{"compound": "SiHF2(ads) → SiHF(ads) + F(ads) on tetragonal MoSi2(110) (Mo/Si termination)", "method": "harmonic transition-state theory on optB88-vdW//rev-vdW-DF2", "remark": "the same calculation in rev-vdW-DF2 missed its lab check on barriers", "log10 of the forward rate constant in s⁻¹ (200 °C)": 6.7, "log10 of the forward rate constant in s⁻¹ (300 °C)": 7.8, "log10 of the forward rate constant in s⁻¹ (400 °C)": 8.6, "log10 of the backward rate constant in s⁻¹ (300 °C, per site at unit coverages)": 10.5}
{"compound": "cleavage of hydrogen from surface-bound AlH2Cl, with AlHCl and H both staying adsorbed, on Al3Ti(110) terminated by aluminum", "method": "harmonic transition-state theory on r2SCAN+rVV10//rev-vdW-DF2", "remark": "the same calculation in rev-vdW-DF2 missed its lab check on barriers", "log10 of the forward rate constant in s⁻¹ (200 °C)": 9.4, "log10 of the forward rate constant in s⁻¹ (300 °C)": 10.1, "log10 of the forward rate constant in s⁻¹ (400 °C)": 10.6, "log10 of the backward rate constant in s⁻¹ (300 °C, per site at unit coverages)": 10.3, "log10 of the reaction probability per collision from the gas (300 °C)": 0.0}